β-gallium oxide, Ir_Ga defect, charge 0, on the Ga site with 6 O at 1.94 to 2.07 Å by r2SCAN (remark: such values missed their lab check, which had only other elements) → initial-state ΔEB(Ga 2p) w.r.t. perfect crystal (avg. of 2 atoms at r = 3.1 Å from defect center, lower-valued of 2 site types at this r) -0.08 eV, average initial-state Ga 2p core-level shift (CLS, binding-energy scale) from pristine bulk for 2 atoms in the shell 3.1 Å from the defect center, higher in value of the shell's 2 environments 0.02 eV, ΔEB(Ga 2p) w.r.t. perfect bulk (initial-state approx., 1 atom, 3.3 Å from defect center) 0.02 eV, Ga 2p binding energy shift from the defect-free crystal in the initial-state approximation, for one atom 3.4 Å from the defect centre (lower value of 2 site types at this distance) -0.08 eV, average initial-state Ga 2p core-level shift (CLS, binding-energy scale) from pristine bulk for 2 atoms in the shell 3.4 Å from the defect center, higher in value of the shell's 2 environments -0.01 eV
CuAu-type In₀.₅Ga₀.₅As, (v_Ga + Te_As) complex, In and Ga in alternate (001) planes (the real alloy is mostly random), charge -2 by r2SCAN (remark: such values missed their lab check, which had only other elements; one k-point can split like atoms by about 0.3 eV) → ΔEB(Ga 2p) w.r.t. perfect bulk (initial-state approx., 1 atom, 5.1 Å from defect center) -0.62 eV
gallium arsenide, (O_As + Ga_As) complex, charge +1 by r2SCAN (remark: such values missed their lab check, which had only other elements; the ground state's spin is unsure; one k-point can split like atoms by about 0.3 eV) → ΔEB(Ga 2p) w.r.t. perfect bulk (initial-state approx., 1 atom, 1.1 Å from defect center) 0.20 eV, ΔEB(Ga 2p) w.r.t. perfect bulk (initial-state approx., 1 atom, 1.9 Å from defect center) -0.36 eV, ΔEB(Ga 2p) w.r.t. perfect bulk (initial-state approx., 1 atom, 2.7 Å from defect center) 0.71 eV, ΔEB(Ga 2p) w.r.t. perfect bulk (initial-state approx., 1 atom, 3.4 Å from defect center) 0.26 eV, ΔEB(Ga 2p) w.r.t. perfect bulk (initial-state approx., 1 atom, 3.5 Å from defect center) -0.41 eV, ΔEB(Ga 2p) w.r.t. perfect bulk (initial-state approx., 1 atom, 3.6 Å from defect center) 0.83 eV